Calculated properties

According to r²SCAN, Be₂TiO₄ (R3̄, #148) has a mass density of 3.15 g/cm^3, an energy relative to competing phases of 84 meV per atom and an atomisation energy per atom of 6.42 eV per atom. At the r²SCAN level, Na₂InCr₂S₆ (C2/m, #12) shows a mass density of 3.40 g/cm^3, an energy relative to competing phases of 74 meV per atom, an atomisation energy per atom of 3.69 eV per atom and a N(E_F) of 0.48 per eV per atom. According to r²SCAN, HeAl16 (Im-3m) has a mass density of 2.70 g/cm^3, an atomisation energy per atom of 3.16 eV per atom and a N(E_F) of 0.371 per eV per atom. At the r²SCAN level, RaGeO₃ (R3̄m, #166) shows a mass density of 8.38 g/cm^3, an energy relative to competing phases of 114 meV per atom and an atomisation energy per atom of 5.10 eV per atom. At the r²SCAN level, 2H-barium nickelate shows a mass density of 6.13 g/cm^3, an energy relative to competing phases of -106 meV per atom and an atomisation energy per atom of 5.00 eV per atom. At the r²SCAN level, Ti₄Pb₂C₃ (R3̄m, #166) shows a mass density of 7.84 g/cm^3, an energy relative to competing phases of 71 meV per atom, an atomisation energy per atom of 5.94 eV per atom and a N(E_F) of 0.44 per eV per atom. At the r²SCAN level, Sc3Hf4N8 (C2/m) shows a mass density of 8.77 g/cm^3, an energy relative to competing phases of 79 meV per atom, an atomisation energy per atom of 7.02 eV per atom and a N(E_F) of 0.11 per eV per atom. At the r²SCAN level, Sc₁₇Co₁₅ (Fm3̄m, #225) shows a mass density of 5.37 g/cm^3, an energy relative to competing phases of 40 meV per atom, an atomisation energy per atom of 4.59 eV per atom and a N(E_F) of 0.36 per eV per atom.